| formula | symmetry | method | average volume per atom [Å³/atom] |
|---|---|---|---|
| orthorhombic As3 Ca1 Ni4 | No. 62 | r²SCAN | 15.5 |